1. Zr(Hf) substitutional point defect at the 180° domain wall with (010) wall plane in FE orthorhombic Pca2_1 Hf0.5Zr0.5O2, with the tetragonal pattern kept and the polar layers in register, cations ordered in planes that alternate along c, charge 0, defect at (0, 0, 0) of the non-polar parent's cell, one defect per 53 Å² of wall, wall moving with oxygen staying in its cation tetrahedron: HSE06 on r²SCAN+rVV10 geometries (remark: not checked against measurements) barrier for the wall to step through the defect (easier direction) 0.105 eV, barrier for the wall to step through the defect (harder direction) 0.124 eV, highest overall climb for the wall to pass the defect (easier direction) 0.165 eV, highest overall climb for the wall to pass the defect (harder direction) 0.166 eV, barrier for the same area of wall without the defect 0.145 eV